DFT results

| formula | symmetry | case | theory | remark | result |
|---|---|---|---|---|---|
| GeIrSe | P21, monoclinic | missing selenium atom, site 2a at 0.15 0.75 0.62 | HSE | further charges may be stable | charge-state transition level (0/−1) referenced to the VBM 0.92 eV; charge-state transition level (0/−1) under the CBM 0.44 eV |
| monoclinic ZrO2 | P21/c, monoclinic | defect pair of niobium replacing zirconium and silicon replacing zirconium | PBE0 | some electrons of Nb_Zr–Si_Zr(-2) may be the host's own | association energy for Nb_{Zr}⁻¹ + Si_{Zr}⁻¹ ⇌ (Nb_{Zr}–Si_{Zr})⁻² (energy released on pairing) 0.02 eV |
| ZnBe3Te4 (zinc beryllium telluride) | P-43m, cubic | (1 1 0)-oriented surface, Be2Te2-terminated, with ZnBeTe2 beneath, from the bulk band edges | r²SCAN | - | CBM depth below vacuum 3.19 eV |
| Co3Al2B2 | Cmmm | (010) surface, ending in Co over B and, on the other side, ending in Al over Co | r²SCAN | - | mean surface energy γ 1.94 J m-2; average isotropic surface stress (positive = tensile) 1.0 N/m |
| Ba2TiS4 (barium titanium sulfide) | P21/m, monoclinic | tantalum replacing titanium | r²SCAN+rVV10 with HSE06 band edges | further charges may be stable | ZPL (h⁺ capture at q = 0) 2.69 eV; reorganisation energy λ for hole capture by a centre of charge 0 0.44 eV; mean phonon energy Eph for capture of a hole by the 0 charge state 31 meV; lower limit of the Huang-Rhys parameter for hole capture at q = 0 14.2; classical hole capture barrier (q = 0) 2.85 eV; photoluminescence peak energy for radiative recombination of a valence-band hole with the defect in charge state 0 2.25 eV |
| Ag2ZnGeSe4 | I-4 | Zn vacancy | r²SCAN with HSE06 band edges | further charges may be stable | 0–0 transition energy for electron capture starting from charge state 0 0.94 eV; lattice relaxation energy for electron capture by the 0 charge state 1.58 eV; mean phonon energy ħω for electron capture at q = 0 12 meV; lower bound on the Huang–Rhys factor S for electron capture in charge state 0 136.5; classical ΔEb for nonradiative electron capture at charge 0 0.06 eV |
| SrAg2NiF6 (strontium silver nickel fluoride) | P21/c, monoclinic | (0 1 0)-oriented surface, F-terminated, with F and AgF beneath, from the bulk band edges | HSE | - | ionization potential (IP) 7.32 eV |
| Ag6VF12 (silver vanadium fluoride) | R-3, rhombohedral | (0001)-oriented surface, terminated by 3 F, with 3 F and 3 Ag beneath | r²SCAN | - | surface energy σ 0.20 J m-2 |